| compound | symmetry | case | method | result |
|---|---|---|---|---|
| AlGaN2 | P4/mmm, tetragonal | - | SCAN | lowest optical phonon at the zone centre (negative if imaginary) 293.3 cm⁻¹ |
| ScGaN2 | R-3m | on the lattice of ScInN2 | LDA | lowest optical phonon at the zone centre (negative if imaginary) 28.51 cm⁻¹; mean electronic relative permittivity 9.922 |
| MnPbPAs | P3m1, trigonal | - | MACE-MPA-0 (machine-learned potential) | lowest optical phonon at the zone centre (negative if imaginary) 37.76 cm⁻¹ |
| Ge3Si | P-4m2, tetragonal | - | rev-vdW-DF2 | lowest optical phonon at the zone centre (negative if imaginary) 82.21 cm⁻¹ |
| Sn3SeTe2 | P-3m1, trigonal | P = 4 GPa | PET-OMAD-S (machine-learned potential) | lowest optical phonon at the zone centre (negative if imaginary) 70.31 cm⁻¹ |
| TaMo3C4 | Pm-3m | - | MACE-MPA-0 (machine-learned potential) | lowest optical phonon at the zone centre (negative if imaginary) -136.9 cm⁻¹ |
| tetragonal cuprous iodide | - | - | PET-OMAD-S+D3(BJ) (machine-learned potential) | lowest optical phonon at the zone centre (negative if imaginary) 33.68 cm⁻¹ |
| zinc-blende CdTe | F-43m | +3.6% uniaxial strain along [001] | rSCAN | lowest optical phonon at the zone centre (negative if imaginary) 133.3 cm⁻¹ |
| Ir7Ti4Ge6 | Im-3m, cubic | - | PET-OMat-S (machine-learned potential) | lowest optical phonon at the zone centre (negative if imaginary) -67.60 cm⁻¹ |
| MoWS2Se2 | - | two-dimensional crystal, biaxial strain ε∥ = +0.8% | Stillinger-Weber (force field) | lowest optical phonon at the zone centre (negative if imaginary) 74.60 cm⁻¹ |
| rock-salt hafnium monocarbide | - | (001) in-plane biaxial strain of +0.5% | PBE | lowest optical phonon at the zone centre (negative if imaginary) 411.6 cm⁻¹ |
| In3P2As | Cm, monoclinic | - | GFN1-xTB (tight binding) | lowest optical phonon at the zone centre (negative if imaginary) 29.38 cm⁻¹ |